DFT results

rhombohedral GdAlO$_{3}$ in #167; GGA-PBEsol; maximum local spin moment 6.787 Bohr magnetons [experiment: GdAlO3 (Pnma): ordered moment 6.1 μB (for Gd, below 0.83 of the Néel temperature, neutron diffraction)]